Computed values

2H-WS2 (P63/mmc) with As on 1% of the S sites (3.7×10²⁰ cm⁻³), bulk layered crystal, periodic array of neutral dopants, at the undoped r2SCAN+rVV10 lattice, no spin-orbit coupling
functional: LAK on r2SCAN+rVV10 geometries
remark: not checked against measurements
distance of EF below the VB edge (undoped host, equal number of holes, jellium countercharge): 0.277 eV

As-doped 2H-WSe₂ (P63/mmc) with 2.08% of Se sites substituted (6.7×10²⁰ cm⁻³), periodically doped bulk layered solid, neutral dopants, cell held at the pristine r2SCAN+rVV10 size and shape, no spin-orbit interaction
functional: HSE06 on r2SCAN+rVV10 geometries
remark: not checked against measurements; the sampled k-points may miss some valleys
energy difference between the valence band edge and the Fermi level (Ev − EF): 0.291 eV
depth of EF below the CB edge: 1.697 eV

Cd-doped InP (F-43m, 3.1×10²⁰ cm⁻³, 1.56% of In sites substituted), regular array of uncharged dopant atoms, r2SCAN+rVV10-optimized cell of the undoped host, spin-orbit effects omitted
functional: LAK on r2SCAN geometries
remark: not checked against measurements
energy difference between the valence band edge and the Fermi level (Ev − EF): 0.101 eV
depth of EF below the CB edge: 1.671 eV

Cd-doped GaAs (F-43m, 3.4×10²⁰ cm⁻³, 1.56% of Ga sites substituted), periodically repeated neutral dopants, lattice constants fixed at the undoped r2SCAN values, no SOC
functional: r²SCAN
remark: not checked against measurements
energy difference between the valence band edge and the Fermi level (Ev − EF): 0.136 eV
depth of EF below the CB edge: 1.018 eV

Zn-doped GaAs (F-43m, 8.1×10²⁰ cm⁻³, 3.7% of Ga sites substituted), periodically repeated neutral dopants, lattice constants fixed at the undoped r2SCAN values, no SOC
functional: r²SCAN
remark: not checked against measurements
Fermi level penetration into the valence band (rigid bands of the pure host, same hole density): 0.251 eV
density of states at the Fermi energy for a rigid-band model of the pristine host with equal hole density: 5.1e+21 per eV per cm³

V-doped 2H-MoS₂ (P63/mmc) with 4.17% of Mo sites substituted (7.7×10²⁰ cm⁻³), periodically doped bulk layered solid, neutral dopants, cell held at the pristine r2SCAN+rVV10 size and shape, no spin-orbit interaction
functional: r2SCAN on r2SCAN+rVV10 geometries
remark: not checked against measurements
distance of EF below the VB edge (undoped host, equal number of holes, jellium countercharge): 0.380 eV

Si3Ge (P-4m2) with In on 6.25% of the Ge sites (7.5×10²⁰ cm⁻³), ordered alloy, periodic array of neutral dopants, at the undoped r2SCAN lattice, no spin-orbit coupling
functional: LAK on r2SCAN geometries
remark: not checked against measurements
energy difference between the valence band edge and the Fermi level (Ev − EF): 0.247 eV
depth of EF below the CB edge: 1.065 eV

Mg-doped GaAs (F-43m, 3.4×10²⁰ cm⁻³, 1.56% of Ga sites substituted), periodically repeated neutral dopants, lattice constants fixed at the undoped r2SCAN values, no SOC
functional: r²SCAN
remark: not checked against measurements
energy difference between the valence band edge and the Fermi level (Ev − EF): 0.137 eV
depth of EF below the CB edge: 1.067 eV

2H-MoTe2 (P63/mmc) with As on 2.08% of the Te sites (5.4×10²⁰ cm⁻³), bulk layered crystal, periodic array of neutral dopants, at the undoped r2SCAN+rVV10 lattice, no spin-orbit coupling
functional: r2SCAN on r2SCAN+rVV10 geometries
remark: not checked against measurements
Fermi level penetration into the valence band (rigid bands of the pure host, same hole density): 0.139 eV
density of states at the Fermi energy for a rigid-band model of the pristine host with equal hole density: 8.1e+21 per eV per cm³

In-doped SiGe (F-43m, 3.7×10²⁰ cm⁻³, 1.56% of Si sites substituted), ordered alloy, periodically repeated neutral dopants, lattice constants fixed at the undoped r2SCAN values, no SOC
functional: r²SCAN
remark: not checked against measurements
energy difference between the valence band edge and the Fermi level (Ev − EF): 0.181 eV
depth of EF below the CB edge: 0.869 eV

F-43m SiGe with [B_Ge] = 1.5×10²¹ cm⁻³ (6.25% of Ge sites), ordered alloy, periodically repeated neutral dopants, lattice constants fixed at the undoped r2SCAN values, no SOC
functional: LAK on r2SCAN geometries
remark: not checked against measurements
energy difference between the valence band edge and the Fermi level (Ev − EF): 0.430 eV
depth of EF below the CB edge: 1.507 eV

4H-SiC (P63mc) with Al on 2.08% of the Si sites (1.0×10²¹ cm⁻³), periodic array of neutral dopants, site beside 4 C (hexagonal), at the undoped r2SCAN lattice, site symmetry 3m, no spin-orbit coupling
functional: r²SCAN
remark: not checked against measurements; another form is close in energy, and other methods may prefer it
energy difference between the valence band edge and the Fermi level (Ev − EF): 0.146 eV
depth of EF below the CB edge: 2.745 eV

Ge:B (Fd-3m, [B] = 6.8×10²⁰ cm⁻³, 1.56% of Ge sites), periodic arrangement of neutral dopant atoms, undoped bulk r2SCAN cell dimensions, without spin-orbit coupling, E_CBM evaluated at L
functional: r²SCAN
remark: not checked against measurements
Fermi level penetration into the valence band (rigid bands of the pure host, same hole density): 0.328 eV
density of states at the Fermi energy for a rigid-band model of the pristine host with equal hole density: 3.4e+21 per eV per cm³

hexagonal SiC (4H, P6₃mc) with 1.0×10²¹ In atoms/cm³ occupying 2.08% of the Si positions, uncharged dopants in a regular array, each on a hexagonal site next to 4 carbon atoms, r2SCAN lattice as before doping, 3m symmetry at the dopant, SOC ignored
functional: TASK on r2SCAN geometries
remark: not checked against measurements; another form is close in energy, and other methods may prefer it
distance of EF below the VB edge (undoped host, equal number of holes, jellium countercharge): 0.167 eV

Si:Al (Fd-3m, [Al] = 3.9×10²⁰ cm⁻³, 0.781% of Si sites), periodically repeated neutral dopants, lattice constants fixed at the undoped r2SCAN values, no SOC
functional: HSE06 on r2SCAN geometries
remark: not checked against measurements
distance of EF below the VB edge (undoped host, equal number of holes, jellium countercharge): 0.165 eV

Al-doped SiGe (F-43m, 8.7×10²⁰ cm⁻³, 3.7% of Ge sites substituted), ordered alloy, periodically repeated neutral dopants, lattice constants fixed at the undoped r2SCAN values, no SOC
functional: TASK on r2SCAN geometries
remark: not checked against measurements
distance of EF below the VB edge (undoped host, equal number of holes, jellium countercharge): 0.364 eV

Ge:Tl (Fd-3m, [Tl] = 6.8×10²⁰ cm⁻³, 1.56% of Ge sites), periodic arrangement of neutral dopant atoms, undoped bulk r2SCAN cell dimensions, without spin-orbit coupling, E_CBM evaluated at L
functional: r²SCAN
remark: not checked against measurements
Fermi level penetration into the valence band (rigid bands of the pure host, same hole density): 0.328 eV
density of states at the Fermi energy for a rigid-band model of the pristine host with equal hole density: 3.4e+21 per eV per cm³

Cd-doped InAs (F-43m, 6.6×10²⁰ cm⁻³, 3.7% of In sites substituted), regular array of uncharged dopant atoms, r2SCAN+rVV10-optimized cell of the undoped host, spin-orbit effects omitted
functional: HSE06 on r2SCAN geometries
remark: not checked against measurements
energy difference between the valence band edge and the Fermi level (Ev − EF): 0.215 eV
depth of EF below the CB edge: 0.576 eV

Ge (Fd-3m) with In on 0.463% of the Ge sites (2.0×10²⁰ cm⁻³), periodic array of neutral dopants, at the undoped r2SCAN lattice, no spin-orbit coupling, conduction band edge taken at L
functional: r²SCAN
remark: not checked against measurements
energy difference between the valence band edge and the Fermi level (Ev − EF): 0.148 eV
depth of EF below the CB edge: 0.573 eV

Si3Ge (P-4m2) with Al on 4.17% of the Si sites (1.5×10²¹ cm⁻³), ordered alloy, periodic array of neutral dopants, site beside 2 Si and 2 Ge, at the undoped r2SCAN lattice, site symmetry mm2, no spin-orbit coupling
functional: r²SCAN
remark: not checked against measurements; another form is close in energy, and other methods may prefer it
Fermi level penetration into the valence band (rigid bands of the pure host, same hole density): 0.430 eV
density of states at the Fermi energy for a rigid-band model of the pristine host with equal hole density: 5.9e+21 per eV per cm³

C-doped GaAs (F-43m, 6.9×10²⁰ cm⁻³, 3.12% of As sites substituted), periodically repeated neutral dopants, lattice constants fixed at the undoped r2SCAN values, no SOC
functional: HSE06 on r2SCAN geometries
remark: not checked against measurements
Fermi level penetration into the valence band (rigid bands of the pure host, same hole density): 0.228 eV
density of states at the Fermi energy for a rigid-band model of the pristine host with equal hole density: 4.7e+21 per eV per cm³

2H-MoS2 (P63/mmc) with Ta on 12.5% of the Mo sites (2.3×10²¹ cm⁻³), bulk layered crystal, periodic array of neutral dopants, at the undoped r2SCAN+rVV10 lattice, no spin-orbit coupling
functional: TASK on r2SCAN+rVV10 geometries
remark: not checked against measurements
Fermi level penetration into the valence band (rigid bands of the pure host, same hole density): 0.741 eV
density of states at the Fermi energy for a rigid-band model of the pristine host with equal hole density: 8.1e+21 per eV per cm³

Mg-doped InAs (F-43m, 2.8×10²⁰ cm⁻³, 1.56% of In sites substituted), regular array of uncharged dopant atoms, r2SCAN+rVV10-optimized cell of the undoped host, spin-orbit effects omitted
functional: r²SCAN
remark: not checked against measurements
distance of EF below the VB edge (undoped host, equal number of holes, jellium countercharge): 0.115 eV

P63mc GaN containing 2.7×10²¹ cm⁻³ of Zn_Ga substitutional defects (6.25% of Ga sites), periodically repeated neutral dopants, lattice constants fixed at the undoped r2SCAN values, no SOC
functional: r²SCAN
remark: not checked against measurements
distance of EF below the VB edge (undoped host, equal number of holes, jellium countercharge): 0.266 eV